Relaxed structures from a DFT study of these cases:
- an As dangling bond (backed by one Al, one Ga and one In) with added O near the interface of Al2O3 on As-terminated In0.5Ga0.5As(001)
- an As dangling bond (backed by one Al, one Ga and one In) near the interface of Al2O3 on As-terminated In0.5Ga0.5As(001)

They can include metastable forms and reference structures, such as a clean host or a free molecule. Learned potentials proposed many of the starting structures, and made any amorphous part.

A periodic cell (Al58As56Ga24H3In24O82, charge -1), relaxed in r2SCAN:
247
Lattice="11.849 0 0 0 11.7451 0 -0.5169 -0.4714 31.2563" pbc="T T T"
As 0.918 0.63 0.237
As 8.013 2.014 0.336
As 8.221 7.759 0.28
As 10.903 4.949 0.43
As 1.022 6.53 0.528
As 3.576 9.375 0.631
As 9.752 9.702 0.65
O 4.322 4.754 1.135
In 0.108 2.759 1.512
In 5.916 8.754 1.539
Ga 2.737 11.49 1.605
In 5.729 3.062 1.666
Ga 8.636 0.039 1.754
Ga 9.157 5.984 1.86
In 0.034 8.602 1.86
Ga 2.957 5.677 2.068
As 4.188 1.349 3.01
As 10.219 1.423 3.118
As 7.516 4.452 3.081
As 7.37 10.203 3.215
As 1.527 4.123 3.31
As 4.366 7.289 3.267
As 1.509 10.164 3.33
As 10.275 7.341 3.511
In 5.753 -0.044 4.615
Ga 8.802 2.857 4.552
Ga 2.938 2.73 4.692
In 5.887 5.751 4.704
Ga 2.914 8.691 4.712
In 11.697 11.66 4.676
In -0.025 5.667 4.763
Ga 8.763 8.787 4.762
As 7.417 1.397 6.071
As 4.28 4.239 6.149
As 1.522 1.314 6.162
As 10.119 4.261 6.157
As 1.552 7.208 6.174
As 7.419 7.265 6.192
As 4.237 10.203 6.166
As 10.141 10.216 6.21
Ga 8.754 -0.056 7.593
In -0.091 2.802 7.597
In 5.853 2.796 7.638
Ga 2.895 5.72 7.593
Ga 8.78 5.775 7.615
In -0.094 8.678 7.613
In 5.815 8.727 7.648
Ga 2.858 11.613 7.648
As 4.232 1.338 9.115
As 10.135 1.361 9.073
As 1.494 4.293 9.067
As 7.411 4.316 9.101
As 4.215 7.202 9.07
As 10.133 7.232 9.101
As 1.489 10.147 9.109
As 7.419 10.215 9.094
In -0.13 -0.117 10.545
Ga 2.847 2.826 10.531
Ga 8.79 2.841 10.523
In -0.146 5.717 10.545
Ga 2.841 8.633 10.541
In 5.828 -0.113 10.61
In 5.774 5.752 10.576
Ga 8.765 8.733 10.557
As 1.442 1.405 11.99
As 7.43 1.431 12.027
As 1.429 7.187 12.007
As 7.368 7.25 12.007
As 4.241 10.071 11.993
As 10.136 4.232 12.051
As 4.182 4.265 12.06
As 10.139 10.188 12.05
Ga 2.839 -0.142 13.295
Ga 8.709 5.731 13.404
Ga 8.813 0 13.485
Ga 2.722 5.686 13.484
In -0.137 8.664 13.505
In -0.121 2.803 13.602
In 5.84 2.856 13.557
In 5.804 8.654 13.594
As 4.174 1.263 14.785
As 1.469 10.268 14.811
As 4.049 7.135 14.929
As 10.014 7.159 14.876
As 7.46 10.289 14.89
As 1.424 4.266 15.143
As 7.355 4.443 15.052
As 10.162 1.364 15.152
Ga 8.824 8.799 16.319
Ga 2.884 8.873 16.266
In 5.66 -0.189 16.357
Ga 2.81 2.534 16.405
Ga 8.722 2.953 16.469
In 11.553 5.794 16.493
In -0.06 -0.222 16.605
In 5.544 5.732 16.576
As 0.791 7.986 17.499
As 6.614 7.985 17.505
H 8.435 0.354 17.739
As 2.135 0.598 17.785
As 7.326 1.39 17.755
As 4.568 3.536 17.756
As 10.681 9.479 17.933
As 4.699 9.618 17.855
As 9.973 4.532 18.239
H 1.125 7.707 18.951
Al 2.982 3.951 19.422
O 9.576 -0.252 19.733
O 1.377 4.662 19.726
Al -0.197 3.747 19.849
O 6.853 5.894 19.813
O -0.042 1.959 19.944
Al 6.894 7.843 19.905
Al 8.608 5.713 19.98
Al 1.538 1.06 20.072
Al 7.427 1.751 20.187
O 6.913 9.612 20.19
O 4.483 0.354 20.312
O 8.744 7.488 20.403
Al 10.367 1.047 20.491
O 9.097 2.335 20.511
O 3.786 5.167 20.542
Al 8.299 10.672 20.515
O 2.711 2.498 20.618
Al 5.591 10.819 20.607
O 6.057 2.795 20.7
Al 4.457 1.964 20.766
O 7.09 0.17 20.929
Al 5.443 5.744 20.86
Al 2.094 5.846 21.015
O 5.419 7.513 21.062
O 1.089 -0.113 21.272
O 2.598 7.528 21.371
O 11.104 3.872 21.567
O 8.703 4.963 21.61
O 0.348 6.398 21.558
Al 9.803 8.251 21.671
O -0.351 8.9 21.823
O 9.084 9.879 21.886
Al 9.293 3.32 22.011
Al 4.108 8.313 21.992
O 4.701 10.028 21.996
O 10.452 0.738 22.268
Al 1.045 7.865 22.348
O 6.197 5.129 22.388
Al 0.597 10.411 22.369
O 4.366 2.668 22.484
Al 6.139 3.331 22.454
O 1.943 4.775 22.478
O 7.755 2.546 22.643
Al 0.138 5.004 22.601
Al 2.671 3.218 22.753
Al 7.876 5.901 22.933
O 9.25 7.168 22.998
O 1.887 9.403 23.011
Al 9.671 10.857 23.238
Al 11.367 1.838 23.323
O 1.189 2.433 23.28
Al 4.749 10.969 23.563
O 5.838 0.743 23.717
O 10.062 3 23.659
O 4.061 7.696 23.688
O 11.351 10.72 23.818
O 8.425 0.056 24.04
Al 7.395 1.504 24.047
O 1.2 7.29 24.035
O 3.487 0.501 24.088
O 7.041 7.08 24.189
O 6.08 3.132 24.296
O 11.384 5.181 24.281
Al 4.587 1.927 24.429
O 8.258 4.848 24.394
O 6.09 10.018 24.365
Al 2.532 8.549 24.549
O 8.996 9.458 24.521
O 3.176 3.295 24.594
Al 8.746 7.734 24.627
Al 5.349 7.156 24.758
O 3.715 9.946 24.814
Al 9.917 4.284 24.889
O -0.071 1.374 24.983
Al 7.66 10.468 24.979
Al 6.642 4.574 25.142
Al 1.46 2.381 25.185
O 5.088 5.451 25.252
Al 0.773 6.09 25.272
Al -0.192 -0.3 25.407
Al 2.962 -0.322 25.639
Al 3.555 4.611 25.79
O 7.767 1.629 25.875
O 2.425 5.89 25.897
O 1.3 10.72 25.924
O 9.464 6.982 25.984
Al 5.263 9.817 25.977
O 2.397 1.284 26.228
O 4.885 1.971 26.245
O 0.902 3.677 26.199
O 5.269 8.057 26.284
O 2.188 8.416 26.31
O 9.787 3.424 26.423
O 10.25 0.041 26.48
Al 9.412 1.64 26.623
O 7.049 10.219 26.602
O 6.772 4.063 26.794
O 0.224 6.741 26.803
O 4.357 11.091 26.835
Al 6.457 2.302 26.898
Al 10.54 7.537 27.238
O 11.08 9.246 27.247
Al 1.08 9.531 27.331
O 3.439 3.84 27.412
Al 3.404 2.022 27.488
Al 2.052 6.933 27.482
Al 1.027 3.671 27.942
Al 5.142 7.583 28.024
Al 10.541 10.807 27.994
O 3.768 6.492 28.246
Al 9.616 3.702 28.273
Al 7.634 10.027 28.275
O 9.224 1.953 28.366
Al 6.722 4.869 28.374
O 6.578 6.614 28.402
O 8.403 8.495 28.401
O 0.385 11.119 28.36
O 1.753 2.101 28.552
O 6.726 2.098 28.603
O 1.541 5.348 28.606
Al 4.675 11.214 28.603
O 11.276 4.057 28.668
O 1.709 8.429 28.655
O 4.651 9.137 28.731
O 8.969 11.149 28.72
O 4.357 1.297 28.802
O 8.434 4.924 28.782
O 10.33 6.746 28.843
Al 3.568 4.832 28.98
O 6.465 11.182 28.996
Al 8.423 6.879 29.1
O 2.901 11.001 29.139
O 5.359 4.235 29.245
Al 1.487 0.432 29.327
Al 7.859 0.829 29.276
Al -0.175 5.658 29.446
Al 3.018 9.246 29.556
Al 5.317 2.461 29.801
H 9.61 9.44 30.463
As 3.046 3.271 30.951

A periodic cell (Al58As56Ga24H3In24O82, net moment 1 μB), relaxed in r2SCAN:
247
Lattice="11.849 0 0 0 11.7451 0 -0.5169 -0.4714 31.2563" pbc="T T T"
O 5.301 3.515 -0.001
As 4.542 5.298 0.122
As 8.208 7.644 0.278
As 1.492 1.097 0.396
As 8.315 1.754 0.383
As 10.676 4.691 0.389
As 0.73 6.331 0.475
As 3.57 9.269 0.566
As 9.756 9.543 0.671
In 5.865 8.514 1.548
In 6.186 2.542 1.721
Ga 2.899 11.317 1.727
In 11.673 2.691 1.757
Ga 2.761 5.483 1.805
Ga 8.698 11.539 1.81
Ga 9.089 5.826 1.882
In -0.011 8.432 1.895
As 4.299 1.222 3.061
As 7.505 4.307 3.16
As 4.206 7.081 3.184
As 7.33 10.014 3.225
As 10.176 1.178 3.293
As 1.532 4.001 3.305
As 1.482 10.035 3.315
As 10.235 7.176 3.531
Ga 2.972 2.622 4.699
Ga 8.802 2.753 4.658
In 5.794 5.639 4.673
Ga 2.911 8.551 4.699
In 5.79 11.526 4.694
In -0.009 5.558 4.795
Ga 8.737 8.643 4.783
In 11.749 11.493 4.802
As 7.418 1.27 6.125
As 1.564 1.214 6.188
As 4.266 4.129 6.178
As 10.148 4.153 6.203
As 1.543 7.114 6.196
As 7.37 7.124 6.176
As 4.217 10.057 6.185
As 10.122 10.06 6.249
In -0.069 2.688 7.637
Ga 2.881 5.622 7.62
Ga 8.76 5.669 7.624
Ga 8.764 11.566 7.636
In 5.847 2.687 7.672
In -0.102 8.555 7.667
In 5.811 8.602 7.67
Ga 2.878 11.5 7.681
As 4.232 1.234 9.147
As 10.142 1.255 9.094
As 1.493 4.2 9.096
As 7.405 4.218 9.115
As 4.206 7.098 9.094
As 10.108 7.12 9.125
As 1.487 10.05 9.129
As 7.406 10.105 9.111
Ga 8.794 2.75 10.536
Ga 2.852 2.738 10.558
In -0.155 5.624 10.573
In 5.774 5.66 10.598
Ga 2.84 8.544 10.566
Ga 8.758 8.64 10.58
In -0.122 11.535 10.574
In 5.835 11.536 10.641
As 1.441 1.326 12.008
As 7.431 1.352 12.04
As 1.421 7.107 12.023
As 7.358 7.17 12.025
As 4.236 9.986 12.016
As 10.129 4.144 12.072
As 4.181 4.183 12.079
As 10.131 10.107 12.062
Ga 2.841 11.532 13.315
Ga 8.708 5.66 13.415
Ga 8.818 -0.068 13.498
Ga 2.722 5.612 13.5
In -0.135 8.599 13.518
In -0.117 2.728 13.623
In 5.847 2.786 13.572
In 5.802 8.579 13.621
As 4.173 1.205 14.796
As 1.46 10.211 14.826
As 10.008 7.102 14.877
As 7.459 10.231 14.897
As 4.043 7.063 14.951
As 7.351 4.384 15.061
As 10.162 1.299 15.168
As 1.424 4.201 15.157
Ga 8.824 8.744 16.323
Ga 2.878 8.817 16.271
In 5.661 -0.242 16.363
Ga 2.806 2.47 16.419
Ga 8.724 2.904 16.471
In 11.556 5.749 16.487
In 5.556 5.679 16.599
In -0.06 11.47 16.632
As 0.786 7.936 17.509
As 6.605 7.955 17.5
H 8.431 0.311 17.747
As 2.14 0.547 17.807
As 7.325 1.348 17.756
As 4.562 3.479 17.783
As 10.673 9.423 17.944
As 4.68 9.577 17.853
As 9.96 4.522 18.23
H 1.116 7.648 18.96
Al 2.978 3.993 19.413
O 9.598 -0.232 19.72
O 1.375 4.7 19.71
Al -0.194 3.773 19.834
O 6.855 5.926 19.814
O -0.025 1.986 19.935
Al 6.899 7.88 19.895
Al 8.61 5.744 19.957
Al 1.553 1.087 20.076
Al 7.449 1.772 20.177
O 6.919 9.655 20.164
O 4.517 0.41 20.286
O 8.747 7.521 20.389
Al 10.384 1.07 20.476
O 9.116 2.356 20.503
O 3.79 5.215 20.52
Al 8.313 10.703 20.502
O 2.711 2.545 20.636
Al 5.61 10.869 20.605
Al 4.488 2.034 20.698
O 6.101 2.845 20.675
O 7.114 0.202 20.945
Al 5.446 5.79 20.857
Al 2.095 5.897 20.994
O 5.428 7.558 21.062
O 1.114 -0.07 21.289
O 2.604 7.574 21.368
O 0.349 6.444 21.538
O 11.117 3.9 21.555
O 8.72 4.996 21.587
Al 9.816 8.291 21.646
O -0.341 8.946 21.823
O 9.094 9.914 21.876
Al 9.305 3.355 21.993
Al 4.115 8.367 21.976
O 4.702 10.086 21.986
O 10.476 0.759 22.255
Al 1.047 7.901 22.348
O 4.398 2.717 22.448
Al 6.16 3.372 22.429
O 6.212 5.174 22.383
Al 0.606 10.45 22.367
O 1.951 4.818 22.45
O 7.77 2.585 22.634
Al 0.147 5.046 22.576
Al 2.688 3.248 22.668
Al 7.902 5.944 22.9
O 9.263 7.213 22.976
O 1.893 9.442 23.012
O 1.212 2.481 23.246
Al 9.691 10.9 23.221
Al 11.391 1.881 23.29
Al 4.752 11.036 23.548
O 10.072 3.022 23.641
O 5.85 0.798 23.747
O 4.073 7.759 23.68
O 11.371 10.765 23.827
O 8.445 0.102 24.026
Al 7.418 1.551 24.038
O 1.204 7.317 24.033
O 3.495 0.58 24.08
O 11.377 5.227 24.249
O 7.057 7.111 24.181
O 6.096 3.189 24.278
O 6.095 10.07 24.338
Al 4.603 2.007 24.418
O 8.291 4.896 24.358
Al 2.547 8.594 24.521
O 9.007 9.504 24.507
O 3.196 3.364 24.559
Al 8.76 7.78 24.601
Al 5.366 7.216 24.742
O 3.713 10.023 24.812
Al 9.932 4.311 24.862
Al 7.668 10.515 24.948
O -0.043 1.448 24.964
Al 1.486 2.47 25.135
Al 6.666 4.646 25.089
O 5.107 5.511 25.261
Al 0.786 6.082 25.261
Al -0.173 -0.219 25.39
Al 2.973 -0.232 25.63
Al 3.561 4.676 25.759
O 7.797 1.671 25.872
O 2.461 5.984 25.864
Al 5.271 9.902 25.949
O 9.479 7.055 25.972
O 1.307 10.845 25.993
O 0.914 3.807 26.119
O 2.418 1.389 26.213
O 4.899 2.107 26.265
O 5.296 8.144 26.252
O 2.174 8.516 26.274
O 9.82 3.478 26.414
O 10.29 0.111 26.482
Al 9.445 1.705 26.615
O 7.06 10.285 26.578
O 6.87 4.122 26.727
O 0.255 6.774 26.806
O 4.385 11.201 26.812
Al 6.505 2.384 26.875
Al 10.569 7.601 27.201
O 11.108 9.314 27.243
Al 1.094 9.607 27.327
O 3.302 3.933 27.408
Al 2.095 7.051 27.404
Al 3.422 2.121 27.476
Al 1.112 3.769 27.871
Al 5.192 7.689 27.983
Al 10.555 10.871 27.982
O 3.791 6.641 28.138
Al 7.632 10.087 28.25
Al 9.664 3.764 28.276
Al 6.739 4.939 28.282
O 9.278 2.005 28.367
O 6.581 6.67 28.376
O 8.366 8.551 28.429
O 1.755 2.184 28.539
O 0.36 11.186 28.48
O 6.796 2.155 28.6
O 11.338 4.17 28.607
O 1.62 5.442 28.611
O 1.735 8.505 28.628
Al 4.702 11.301 28.577
O 8.444 4.984 28.744
O 4.69 9.238 28.698
O 8.986 11.183 28.701
O 4.352 1.406 28.83
O 10.342 6.826 28.809
O 5.294 4.227 28.948
Al 3.556 5.052 28.926
O 6.483 11.273 28.959
Al 8.431 6.92 29.08
O 2.93 11.072 29.115
Al 1.546 0.522 29.269
Al 7.91 0.856 29.258
Al -0.102 5.781 29.315
Al 3.057 9.31 29.524
Al 5.396 2.574 29.673
H 9.572 9.38 30.49

A periodic cell (Al58As56Ga24H3In24O82, charge -1), relaxed in r2SCAN:
247
Lattice="11.849 0 0 0 11.7451 0 -0.5169 -0.4714 31.2563" pbc="T T T"
O 5.283 3.526 0.011
As 4.553 5.319 0.131
As 0.999 0.632 0.251
As 8.214 7.665 0.285
As 8.278 1.78 0.382
As 10.705 4.693 0.405
As 0.742 6.355 0.498
As 3.567 9.277 0.579
As 9.769 9.57 0.671
In 5.865 8.554 1.545
In -0.024 2.613 1.607
Ga 2.75 11.372 1.612
In 6.143 2.542 1.74
Ga 2.773 5.509 1.817
Ga 8.735 11.58 1.819
Ga 9.1 5.825 1.874
In -0.008 8.468 1.899
As 4.237 1.203 3.021
As 7.501 4.307 3.153
As 4.219 7.103 3.193
As 7.345 10.04 3.218
As 10.216 1.253 3.251
As 1.528 3.993 3.272
As 1.5 10.04 3.324
As 10.233 7.187 3.525
Ga 8.81 2.75 4.637
Ga 2.971 2.63 4.67
In 5.794 5.639 4.664
Ga 2.904 8.558 4.702
In 5.76 11.541 4.65
In -0.01 5.548 4.756
Ga 8.735 8.652 4.775
In 11.732 11.509 4.755
As 7.405 1.27 6.103
As 1.557 1.217 6.167
As 4.26 4.131 6.171
As 10.144 4.161 6.192
As 1.534 7.101 6.186
As 7.369 7.129 6.171
As 4.22 10.067 6.181
As 10.122 10.075 6.235
In -0.071 2.691 7.613
Ga 2.876 5.62 7.609
Ga 8.762 5.676 7.611
In -0.105 8.56 7.641
Ga 8.753 11.573 7.613
In 5.845 2.689 7.652
In 5.81 8.607 7.658
Ga 2.87 11.511 7.661
As 4.227 1.242 9.138
As 10.136 1.262 9.08
As 1.488 4.198 9.09
As 7.403 4.22 9.106
As 4.201 7.104 9.085
As 10.107 7.13 9.117
As 1.482 10.053 9.115
As 7.405 10.11 9.105
Ga 2.847 2.741 10.55
Ga 8.792 2.754 10.523
In -0.157 5.628 10.557
In 5.771 5.664 10.583
Ga 2.835 8.55 10.552
Ga 8.756 8.645 10.57
In -0.128 11.54 10.554
In 5.83 11.541 10.625
As 1.435 1.327 12.002
As 7.428 1.355 12.032
As 1.418 7.109 12.015
As 7.354 7.173 12.018
As 4.232 9.994 12.008
As 10.126 4.149 12.064
As 4.178 4.188 12.074
As 10.13 10.114 12.057
Ga 2.837 11.536 13.309
Ga 8.705 5.663 13.408
Ga 8.815 -0.064 13.49
Ga 2.72 5.617 13.492
In -0.138 8.602 13.507
In -0.121 2.732 13.613
In 5.845 2.789 13.562
In 5.798 8.586 13.608
As 4.171 1.209 14.793
As 1.457 10.212 14.821
As 4.04 7.071 14.943
As 10.006 7.105 14.872
As 7.456 10.235 14.893
As 7.349 4.387 15.058
As 10.158 1.305 15.165
As 1.42 4.205 15.152
Ga 8.82 8.747 16.318
Ga 2.877 8.823 16.267
In 5.659 -0.238 16.36
Ga 2.806 2.476 16.416
Ga 8.721 2.907 16.471
In 11.553 5.753 16.483
In 5.551 5.686 16.589
In -0.063 11.474 16.623
As 0.783 7.941 17.507
As 6.604 7.958 17.502
H 8.427 0.318 17.752
As 2.134 0.551 17.8
As 7.32 1.356 17.763
As 4.56 3.494 17.776
As 10.67 9.429 17.938
As 4.679 9.58 17.853
As 9.962 4.53 18.237
H 1.109 7.65 18.959
Al 2.982 3.991 19.418
O 9.604 -0.219 19.723
O 1.38 4.704 19.718
Al -0.192 3.785 19.844
O 6.858 5.929 19.819
O -0.026 1.998 19.934
Al 6.901 7.883 19.898
Al 8.613 5.747 19.967
Al 1.55 1.096 20.069
Al 7.447 1.779 20.186
O 6.925 9.66 20.164
O 4.524 0.408 20.294
O 8.75 7.525 20.392
Al 10.385 1.084 20.483
O 9.112 2.367 20.512
O 3.795 5.216 20.524
Al 8.321 10.708 20.5
O 2.714 2.537 20.613
Al 5.62 10.872 20.618
Al 4.48 2.029 20.719
O 6.093 2.841 20.689
Al 5.449 5.792 20.863
O 7.121 0.205 20.951
Al 2.102 5.895 21.003
O 5.431 7.562 21.066
O 1.103 -0.063 21.28
O 2.61 7.574 21.366
O 0.357 6.442 21.549
O 11.12 3.907 21.565
O 8.72 5.001 21.597
Al 9.817 8.293 21.652
O -0.337 8.946 21.814
O 9.098 9.919 21.874
Al 9.306 3.36 22.008
Al 4.117 8.371 21.985
O 4.713 10.088 21.995
O 10.472 0.778 22.261
Al 1.054 7.91 22.341
Al 6.154 3.372 22.442
O 6.21 5.174 22.388
Al 0.607 10.456 22.363
O 4.386 2.725 22.455
O 1.959 4.824 22.465
O 7.77 2.592 22.646
Al 0.154 5.046 22.591
Al 2.692 3.263 22.729
Al 7.898 5.944 22.913
O 9.259 7.216 22.981
O 1.905 9.453 22.995
Al 9.686 10.905 23.222
Al 11.39 1.888 23.307
O 1.209 2.49 23.268
Al 4.76 11.04 23.56
O 5.851 0.807 23.745
O 10.077 3.038 23.657
O 4.071 7.759 23.684
O 11.364 10.762 23.814
O 8.445 0.106 24.029
O 1.198 7.349 24.03
O 3.501 0.582 24.093
Al 7.419 1.556 24.05
O 7.053 7.112 24.187
O 6.09 3.193 24.288
O 11.388 5.234 24.266
O 6.105 10.082 24.349
Al 4.606 2.003 24.448
O 8.287 4.897 24.371
Al 2.546 8.616 24.527
O 9.008 9.505 24.504
O 3.197 3.358 24.584
Al 8.759 7.781 24.609
Al 5.36 7.212 24.753
O 3.728 10.023 24.811
Al 9.934 4.323 24.887
O -0.044 1.429 24.968
Al 7.678 10.52 24.962
Al 6.661 4.644 25.107
Al 1.478 2.446 25.172
O 5.098 5.508 25.271
Al 0.774 6.134 25.262
Al -0.178 -0.239 25.392
Al 2.979 -0.24 25.639
Al 3.551 4.672 25.789
O 7.794 1.673 25.879
O 2.435 5.967 25.865
O 1.319 10.805 25.919
O 9.489 7.045 25.966
Al 5.282 9.899 25.962
O 2.419 1.367 26.24
O 0.901 3.756 26.164
O 4.898 2.096 26.281
O 5.301 8.141 26.259
O 2.189 8.505 26.278
O 9.812 3.479 26.431
O 10.275 0.103 26.473
Al 9.445 1.703 26.627
O 7.072 10.276 26.587
O 6.863 4.119 26.741
O 0.246 6.792 26.812
O 4.387 11.187 26.825
Al 6.501 2.379 26.896
Al 10.553 7.605 27.221
O 11.103 9.311 27.236
Al 1.098 9.619 27.321
O 3.305 3.921 27.428
Al 2.084 7.046 27.421
Al 3.409 2.103 27.521
Al 1.108 3.746 27.909
Al 5.183 7.681 27.993
Al 10.576 10.874 27.985
O 3.789 6.623 28.128
Al 9.664 3.754 28.307
Al 6.736 4.936 28.3
Al 7.653 10.07 28.257
O 9.289 1.993 28.379
O 6.575 6.667 28.388
O 8.392 8.529 28.405
O 0.417 11.187 28.355
O 6.811 2.143 28.609
O 1.772 2.172 28.584
O 11.337 4.156 28.634
O 1.612 5.437 28.622
O 1.734 8.508 28.625
Al 4.704 11.288 28.599
O 4.685 9.227 28.707
O 9.001 11.172 28.705
O 4.378 1.393 28.847
O 8.44 4.978 28.756
O 10.343 6.811 28.822
Al 3.557 5.043 28.943
O 5.3 4.21 28.964
O 6.495 11.248 28.966
Al 8.435 6.913 29.104
O 2.939 11.072 29.144
Al 1.515 0.498 29.34
Al 7.917 0.839 29.273
Al -0.108 5.767 29.351
Al 3.048 9.308 29.541
Al 5.418 2.557 29.706
H 9.607 9.394 30.495

A periodic cell (Al58As56Ga24H3In24O82, charge +1), relaxed in HSE06:
247
Lattice="11.849 0 0 0 11.7451 0 -0.5169 -0.4714 31.2563" pbc="T T T"
As 7.969 2.03 0.203
As 8.142 7.765 0.254
As 1.996 1.831 0.431
As 10.644 4.863 0.428
As 0.717 6.452 0.502
As 3.581 3.776 0.57
As 3.445 9.507 0.582
As 9.638 9.684 0.638
In 5.764 8.742 1.482
Ga 2.964 11.639 1.724
Ga 8.507 11.702 1.732
In 5.89 2.836 1.755
In 11.723 2.898 1.767
Ga 9.033 5.981 1.892
In 11.775 8.597 1.862
Ga 2.547 5.573 2.032
As 10.088 1.325 3.11
As 7.427 4.455 3.13
As 4.188 7.149 3.075
As 7.23 10.151 3.199
As 1.435 10.252 3.2
As 4.287 1.351 3.25
As 1.325 4.144 3.544
As 10.183 7.346 3.516
Ga 8.734 2.858 4.593
Ga 2.828 8.677 4.583
In 5.724 5.758 4.684
In 11.635 11.614 4.703
Ga 2.865 2.744 4.81
Ga 8.665 8.774 4.774
In 5.776 11.62 4.801
In 11.667 5.751 4.939
As 7.407 1.395 6.139
As 1.431 1.284 6.189
As 10.019 4.235 6.225
As 4.216 4.257 6.203
As 7.3 7.242 6.166
As 1.501 7.278 6.179
As 4.14 10.116 6.156
As 10.063 10.196 6.216
Ga 2.824 5.755 7.627
Ga 8.661 5.765 7.649
Ga 8.731 -0.067 7.658
In 5.801 2.796 7.681
In 11.698 2.792 7.651
In 5.739 8.698 7.681
In 11.692 8.698 7.658
Ga 2.788 11.569 7.663
As 4.177 1.31 9.105
As 10.104 1.347 9.124
As 1.433 4.304 9.077
As 7.335 4.31 9.148
As 4.162 7.192 9.113
As 10.066 7.219 9.095
As 1.427 10.143 9.15
As 7.355 10.197 9.098
Ga 2.805 2.822 10.539
In -0.165 -0.118 10.608
In 5.78 -0.121 10.627
Ga 8.743 2.835 10.56
In 5.713 5.748 10.632
In 11.642 5.723 10.567
Ga 2.79 8.63 10.584
Ga 8.713 8.723 10.577
As 1.415 1.409 12.014
As 7.381 1.416 12.041
As 1.377 7.179 12.028
As 7.324 7.246 12.029
As 4.21 10.063 12.011
As 4.141 4.242 12.085
As 10.104 4.226 12.068
As 10.098 10.169 12.068
Ga 2.82 -0.142 13.32
Ga 8.676 5.724 13.422
Ga 8.779 -0.009 13.503
Ga 2.687 5.679 13.506
In -0.169 8.663 13.537
In -0.144 2.807 13.624
In 5.813 2.845 13.584
In 5.772 8.654 13.625
As 4.159 1.255 14.811
As 1.448 10.264 14.828
As 4.028 7.127 14.948
As 9.992 7.148 14.889
As 7.423 10.286 14.91
As 7.334 4.429 15.067
As 10.15 1.351 15.153
As 1.4 4.264 15.161
Ga 8.803 8.794 16.318
Ga 2.865 8.871 16.29
In 5.642 -0.189 16.392
Ga 2.794 2.537 16.421
Ga 8.723 2.943 16.478
In 11.542 5.798 16.503
In -0.066 -0.218 16.618
In 5.528 5.72 16.584
As 0.759 7.994 17.497
As 6.595 7.974 17.495
H 8.455 0.334 17.733
As 2.146 0.583 17.79
As 7.345 1.369 17.767
As 4.6 3.5 17.753
As 10.662 9.485 17.917
As 4.703 9.6 17.869
As 10.013 4.499 18.243
H 1.087 7.707 18.946
Al 3.032 3.933 19.432
O 9.618 -0.245 19.734
O 1.433 4.644 19.741
O 6.908 5.879 19.805
Al -0.149 3.746 19.872
Al 6.946 7.834 19.883
O 0.002 1.961 19.975
Al 8.658 5.698 19.967
Al 1.576 1.057 20.084
Al 7.484 1.737 20.195
O 6.965 9.609 20.166
O 4.536 0.35 20.304
O 8.795 7.473 20.383
Al 10.418 1.033 20.507
O 9.152 2.319 20.544
O 3.849 5.144 20.549
Al 8.347 10.664 20.504
Al 5.646 10.817 20.588
O 2.763 2.492 20.665
O 6.114 2.779 20.721
Al 4.517 1.953 20.769
O 7.141 0.157 20.938
Al 5.504 5.728 20.851
Al 2.161 5.822 21.022
O 5.485 7.498 21.043
O 1.116 -0.105 21.284
O 2.666 7.517 21.326
O 11.16 3.882 21.594
O 8.76 4.947 21.597
O 0.422 6.377 21.563
Al 9.844 8.241 21.648
O -0.302 8.89 21.791
Al 4.174 8.318 21.928
O 9.136 9.864 21.87
Al 9.361 3.32 22.025
O 4.76 10.03 21.982
O 10.509 0.692 22.286
Al 1.113 7.876 22.268
O 6.256 5.113 22.393
Al 0.638 10.401 22.356
O 4.422 2.64 22.505
Al 6.188 3.316 22.469
O 2.021 4.771 22.496
Al 0.22 4.994 22.632
O 7.813 2.558 22.666
Al 2.712 3.185 22.708
Al 7.937 5.868 22.909
O 1.972 9.414 22.939
O 9.263 7.164 22.977
Al 9.736 10.831 23.218
Al 11.442 1.802 23.313
O 1.23 2.447 23.271
O 4.142 7.705 23.631
Al 4.789 10.968 23.553
O 5.891 0.737 23.737
O 10.15 2.979 23.682
O 11.399 10.633 23.836
O 8.476 0.014 24.018
Al 7.473 1.468 24.009
O 1.279 7.344 23.964
O 3.526 0.474 24.12
O 7.071 6.997 24.222
O 6.11 3.149 24.326
O 11.425 5.241 24.316
O 6.125 9.992 24.349
Al 4.619 1.91 24.419
O 8.326 4.836 24.386
Al 2.661 8.531 24.434
O 9.033 9.425 24.502
O 3.202 3.242 24.601
Al 8.767 7.707 24.606
Al 5.382 7.165 24.747
O 3.768 9.94 24.808
O 0.063 1.248 24.919
Al 9.98 4.277 24.89
Al 7.702 10.435 24.932
Al 6.657 4.655 25.083
Al 1.53 2.305 25.184
O 5.049 5.472 25.221
Al 0.73 6.305 25.241
Al -0.145 -0.383 25.427
Al 2.996 -0.385 25.685
Al 3.531 4.599 25.735
O 7.885 1.672 25.796
O 2.289 5.776 25.906
O 9.464 7.04 26.003
Al 5.32 9.806 25.962
O 1.302 10.57 26.04
O 4.921 1.933 26.239
O 0.9 3.523 26.23
O 2.463 8.247 26.191
O 2.441 1.203 26.278
O 5.356 8.049 26.294
O 10.353 0.106 26.511
O 9.847 3.459 26.453
Al 9.499 1.679 26.6
O 7.117 10.196 26.568
Al 6.526 2.347 26.711
O 0.205 7.263 26.652
O 6.769 4.121 26.751
O 4.421 11.058 26.846
Al 1.013 9.008 26.985
Al 10.326 7.785 27.324
O 3.56 3.859 27.381
O 11.106 9.43 27.409
Al 3.481 2.027 27.482
Al 2.213 6.843 27.458
Al 1.054 3.688 27.933
Al 5.176 7.589 28.024
Al 10.655 11.017 28.108
O 3.868 6.41 28.234
Al 7.722 9.979 28.211
Al 9.681 3.682 28.302
O 8.558 8.427 28.279
O 9.314 1.928 28.364
O 6.857 1.991 28.375
Al 6.769 4.846 28.355
O 1.419 5.47 28.42
O 1.9 2.209 28.531
O 6.596 6.593 28.454
O 1.773 8.378 28.519
Al 4.722 11.192 28.602
O 4.631 9.117 28.747
O 8.999 11.113 28.711
O 11.321 4.042 28.752
O 8.464 4.899 28.775
O 10.35 6.739 28.803
O 0.126 -0.113 28.944
O 4.432 1.322 28.877
Al 3.807 4.754 28.924
O 6.52 11.104 28.97
Al 7.95 0.775 29.146
Al 8.456 6.827 29.099
O 2.91 11.073 29.108
Al 1.613 0.623 29.329
O 5.482 4.074 29.303
Al -0.13 5.714 29.342
Al 2.954 9.312 29.454
Al 5.68 2.285 29.679
O 2.969 4.191 30.304
H 9.489 9.474 30.458
